Computed values

Calculations on Ba2SiH6 in P3m1 with DFT-r2SCAN yield a calculated Kane energy of the transition across the least direct gap of 5.94 eV and a calculated height of the onset of absorption above the band gap of 1.10 eV.

Calculations on RbNbS3 in P63mc with r2SCAN+rVV10 yield a calculated Kane energy of the transition across the least direct gap of 0.00 eV.

Calculations on Ge2ICl3 in Cm (gap: HSE06, wavelength: 589, thickness: 500) with DFT-r2SCAN yield a calculated Kane energy of the transition across the least direct gap of 2.40 eV.

Calculations on NaMgSb in P4/nmm with r2SCAN+rVV10 yield a calculated Kane energy of the transition across the least direct gap of 0.57 eV.

Calculations on Na3VOS3 in Cmc21 (gap: HSE06, wavelength: 589, thickness: 500) with r2SCAN+rVV10 yield a calculated Kane energy of the transition across the least direct gap of 0.50 eV.

With DFT-r2SCAN, we obtain for ZrSe2 in Fd-3m a calculated Kane energy of the transition across the least direct gap of 0.39 eV and a calculated height of the onset of absorption above the band gap of 0.22 eV.

Calculations on Na7Sn2I11 in C2/m (gap: HSE06, wavelength: 589, thickness: 500) with DFT-r2SCAN yield a calculated Kane energy of the transition across the least direct gap of 3.92 eV.

Calculations on Ca4AsCl5 in P-3m1 with DFT-r2SCAN yield a calculated Kane energy of the transition across the least direct gap of 1.65 eV.

Calculations on Li2HgCl2 in I4/mmm with r2SCAN+rVV10 yield a calculated Kane energy of the transition across the least direct gap of 6.32 eV.

Calculations on ZrSnS4 in P-3m1 (gap: HSE06, wavelength: 589, thickness: 500) with r2SCAN+rVV10 yield a calculated Kane energy of the transition across the least direct gap of 0.00 eV.

Calculations on cubic SrTiO3 in Pm-3m with DFT-r2SCAN yield a calculated Kane energy of the transition across the least direct gap of 1.00 eV.

Calculations on Na4BaP2 in R-3m with r2SCAN+rVV10 yield a calculated Kane energy of the transition across the least direct gap of 6.91 eV.